| Crystal | Symmetry | Case | Method | Remark | Cleavage energy [J/m2] |
|---|---|---|---|---|---|
| In3GaSe3S | Pm, monoclinic | atomically thin sheet, 2 monolayers | PBE+D3(BJ) | - | 0.31 |
| SbScSeTe2 | R3m, rhombohedral | atomically thin sheet, 2 monolayers | PBE+D3(BJ) | - | 0.75 |
| HfSSe | P3m1, trigonal | atomically thin sheet, 3 monolayers | PBE+D3(BJ) | - | 0.44 |
| WSSe | P-3m1, trigonal | atomically thin sheet, 1-layer-thick film | PET-OMat-S+D3(BJ) (machine-learned potential) | - | 0.55 |
| ReWS4 | Pm, monoclinic | atomically thin sheet, 1-layer-thick film | PBE+D3(BJ) | - | 0.58 |
| BN | P-6m2, hexagonal | atomically thin sheet, 3 monolayers | rVV10 | - | 0.48 |
| Bi2InSbS2Te4 | Pm, monoclinic | atomically thin sheet, 2 monolayers | SevenNet-0+D3(BJ) (machine-learned potential) | - | 0.41 |
| AlOCl | Pmmn, orthorhombic | atomically thin sheet, 1-layer-thick film | PBE+D3 | - | 0.24 |
| WMoSe2Te2 | Pm, monoclinic | atomically thin sheet, 2 monolayers | PBE+D3(BJ) | - | 0.56 |
| GeCr2SiTe6 | R3, rhombohedral | atomically thin sheet, 1-layer-thick film | PBE+D3(BJ) | - | 0.43 |
| CdCl2 | R-3m, rhombohedral | atomically thin sheet, 1-layer-thick film | rVV10 | - | 0.25 |
| ZrTiSe4 | P2/m | sheet, 2 layers | PET-MAD-S 1.6 (machine-learned potential) | doubtful: it includes the strain energy of another functional's geometry | 0.02 |